Calculated properties

MACE-MPA-0+D3(BJ) (machine-learned potential) predicts that a neutral S self-interstitial in ordered Ga₀.₅Al₀.₅Se₀.₅S₀.₅ (P3m1) (36-atom cell, μ_i = μ_i(pure element)) has a defect formation enthalpy ΔH_f of 1.22 eV.
DFT-LDA gives an ultrathin sheet of CrAlSe₃ (P2₁/m) (number of layers: 2) an E_vac − E_VBM of 5.71 eV.
HSE06 hybrid DFT predicts that the (11-20) surface of HgAsP (R3m) (3.5 Å film) has a calculated band gap of 0.00 eV.
HSE06 hybrid DFT predicts that the (010) surface of PtNi2Cu3 (Cm) (7.8 Å film) has a calculated band gap of 0.00 eV.
r2SCAN meta-GGA gives the (101) facet of HfPdZn₄ (P4/mmm) (11.5 Å thick layer) an average nearest-neighbor distance of 2.630 Å, a separation of the film's two opposite outermost atomic planes of 10.46 Å and a min. internuclear distance of 2.541 Å.
r²SCAN+rVV10 gives a neutral Te-on-Ti antisite in Na₂TiTeO₆ (R-3) (40-atom cell, μ_i = μ_i(pure element)) a defect formation enthalpy ΔH_f of 8.47 eV.
DFT (PBEsol) predicts that Mo substituting for Cu in CuBS2 (I-42d) (1 in 10) has a substitution energy E_sub of 3.38 eV.
r2SCAN meta-GGA gives the (010) facet of ScAgSnS₃ (Cmcm) (20.5 Å thick layer) an electron affinity of 4.21 eV.
r2SCAN meta-GGA predicts that Y6PdCu5 (Cmmm) has an enthalpy of formation of -0.35 eV per atom.
HSE06 hybrid DFT gives Ir2YO6 (P-31m) a calculated band gap of 0.39 eV.
PET-OMat-S (machine-learned potential) predicts that Ru₂PtNiAl₄ (R-3m) has an elastic stiffness c44 of 76.49 GPa, a ν_VRH of 0.298, a longitudinal wave velocity of the polycrystalline aggregate of 5.875 km s⁻¹, a v_t (polycrystal) of 3.153 km s⁻¹ and a Debye temperature from elastic constants of 442.0 K.
r2SCAN meta-GGA gives the (010) facet of CaP₄ (P2₁/c) (5.2 Å thick layer) a calculated band gap of 0.73 eV.